When CaCuNiTe₃ [P3m1, no. 156] is calculated with r2SCAN meta-GGA, the volume per atom is 25.8 Å^3/atom.
We ran r2SCAN meta-GGA on B₂Fe₅Sb [I4/mcm, no. 140] and found that its volume per atom is 11.6 Å^3/atom.
When La3V4Fe3 [P4/nmm] is calculated with r2SCAN meta-GGA, the volume per atom is 21.1 Å^3/atom.
When GaO₃Ti [P2₁/c, no. 14] is calculated with r2SCAN+U, the volume per atom is 12.3 Å^3/atom.